- HfCuSiAs(100) surface (P4/nmm, No. 129), 7.2 Å film: GGA-PBEsol specific surface energy 1.83 J/m^2
- ScAlGe(100) surface (Cmcm, No. 63), 7.9 Å film: mBEEF (remark: doubtful: it includes the strain energy of another functional's geometry) specific surface energy 1.26 J/m^2
- BaAuZnIn(11-20) surface (R3m, No. 160), 11.4 Å film: r2SCAN meta-GGA specific surface energy 0.62 J/m^2
- GdAu2Si2(100) surface (I4/mmm, No. 139), 8.5 Å film: HSE12s (remark: doubtful: it includes the strain energy of another functional's geometry) specific surface energy 1.26 J/m^2
- Ca2Ge3O8(110) surface (C2/m, No. 12), 5.1 Å film: DFT-LDA (remark: doubtful: it includes the strain energy of another functional's geometry) specific surface energy 1.19 J/m^2
- Al3B2As5 (R3m), (11-20) surface, 7.5 Å film: r2SCAN+D3(BJ)-ATM specific surface energy 0.77 J/m^2
- rock-salt GaN (Fm-3m), (110) surface, 13.4 Å film: GGA-PBEsol specific surface energy 1.94 J/m^2
- LiMgPdSn-type CrFeCoGe(110) surface, 4.0 Å film: SevenNet-0 (machine-learned potential) specific surface energy 1.90 J/m^2
- SrCaF2 (R-3m), (11-20) surface, 12.3 Å film: HSE06 hybrid DFT (remark: doubtful: it includes the strain energy of another functional's geometry) specific surface energy 0.44 J/m^2
- Ag2TeS2Se(010) surface (Cmc2_1, No. 36), 4.2 Å film: r2SCAN meta-GGA specific surface energy 0.14 J/m^2
- Fr2VOF5 (I4mm), (100) surface, 6.3 Å film: r2SCAN meta-GGA specific surface energy 0.14 J/m^2
- Cs2BaI4(100) surface (C2/m, No. 12), 13.4 Å film: LAK (remark: doubtful: it includes the strain energy of another functional's geometry) specific surface energy 0.12 J/m^2